Simulation summary

| Compound | Symmetry | Method | Remark | B0 [GPa] |
|---|---|---|---|---|
| MgCdSSe | Cm, No. 8 | PET-OMAD-S (machine-learned potential) | - | 52 |
| Sc8C2N3 | C2/m, No. 12 | PET-OMAD-S (machine-learned potential) | - | 110 |
| AgGa2AsSe2 | F222, No. 22 | DFT (PBEsol) | - | 62 |
| Au4SiO4 | P42/n | r2SCAN meta-GGA | - | 90 |
| Ca3AgIn2 | P4/mmm, No. 123 | PET-OMAD-S (machine-learned potential) | - | 38 |
| Ti7VCN7 | R3m, No. 160 | PET-MAD-S 1.6 (machine-learned potential) | - | 261 |
| Sn2Ge8S2Te7Se | Pm | PET-OMat-S (machine-learned potential) | - | 30 |
| Ti4NiZn | P4/mmm, No. 123 | DFT (PBEsol) | - | 136 |
| Cs4IrS4 | C2/m, No. 12 | SevenNet-0 (machine-learned potential) | not the ground state; doubtful: it relaxed to a cell whose proportions differ from the given one's by over 8% | 14 |
| SrMoF6 | I4/m, No. 87 | SevenNet-0 (machine-learned potential) | - | 29 |
| Au2Ag3 | Immm, No. 71 | MACE-MPA-0 (machine-learned potential) | - | 98 |
| Pd4BiAs3 | Imm2, No. 44 | DFT (PBEsol) | - | 132 |